Computed values

* cubic ordered LaSe0.75S0.25 (#221): r²SCAN+D3(BJ)-ATM electronic DOS in a window of about ±0.4 eV centered on the Fermi energy 0.530 states/eV per atom, ΔH_mix relative to LaS (Fm-3m) and LaSe (Fm-3m) 14.26 meV per atom
* orthorhombic MnFe2PtNi2 (#47): PBEsol electronic DOS in a window of about ±0.4 eV centered on the Fermi energy 0.950 states/eV per atom, maximum local spin moment 2.928 Bohr magnetons
* MgZn2P2 (P-3m1), (11-20) surface, 5.9 Å film: HSE06 calculated energy gap 1.31 eV
* rhombohedral NaLi2Rh3S6 (#148): HSE06 volume per atom 16.4 Å³/atom
* triclinic MgCd5S2Te4 (#1), neutral hydrogen at an interstitial site, pure-element reservoirs, 24-atom supercell: PET-MAD-S 1.6 (machine-learned potential) defect formation energy 1.38 eV
* trigonal ordered Fr2KI2.5Cl0.5 (#164): r2SCAN isotropic shear modulus μ (Hill approximation) 4.25 GPa, E_VRH 11.23 GPa, C11 15.04 GPa, C12 6.85 GPa, C13 9.39 GPa, C33 12.41 GPa
* tetragonal Pt9ZnIn2 (#123), neutral indium on the platinum site (site 3 of 4), 24-atom host supercell: r2SCAN avg. 1NN radial relaxation around the defect (+ outward, − inward) -0.001 Å, largest host-atom relaxation distance 0.031 Å
* triclinic V2Pt3Se5Te5 (#1), neutral platinum vacancy defect (site 1 of 3), pure-element reservoirs, 30-atom supercell: rVV10 defect formation energy 1.42 eV
* Mo2SSe2Te (P-6m2), neutral Mo vacancy (next to 3 Se and 3 Te), 36-atom cell: LDA total magnetization of the cell 0.003 Bohr magnetons, maximum local spin moment 0.000 Bohr magnetons
* hexagonal ScTe (#194), nitrogen-on-tellurium substitution (site 2 of 2), 1 in every 16 substituted: PBEsol electronic DOS in a window of about ±0.4 eV centered on the Fermi energy 0.625 states/eV per atom
* CeCu2Si2 (I4/mmm): MACE-MPA-0 (machine-learned potential) formation energy from the elements -0.57 eV per atom
* monoclinic Zn3Mo2O9 (#11), lead-on-molybdenum substitution (site 2 of 2), 1 in every 4 substituted: r2SCAN substitution energy 9.42 eV